{"formula": "cubic CoSi2", "sg": "Fm-3m, #225", "case": "Ti_i diffusion", "xc": "r2SCAN meta-GGA", "Bader charge of Ti (at the transition state) [e]": 1.16, "magnetic moment of Ti (at the transition state) [μB]": 0.0, "relaxation volume (at the transition state) [Å³]": 14.9, "shortest Ti-Si distance (at the transition state) [Å]": 2.34, "shortest Ti-Co distance (at the transition state) [Å]": 2.83}
{"formula": "NiSi", "sg": "Pnma", "case": "MnP-type structure, axes b < a < c, in tension along [100], other stresses relaxed", "xc": "GGA-PBEsol", "remark": "not well converged with the k-mesh, so an early peak may not be real", "true tensile stress (at 1% tensile strain) [GPa]": 1.60, "true tensile stress (at 2.5% tensile strain) [GPa]": 3.20, "true tensile stress (at 3.1% tensile strain) [GPa]": 3.86, "true tensile stress (at 3.8% tensile strain) [GPa]": 4.51, "true tensile stress (at 4.4% tensile strain) [GPa]": 4.44, "true tensile stress (at 5% tensile strain) [GPa]": 4.13}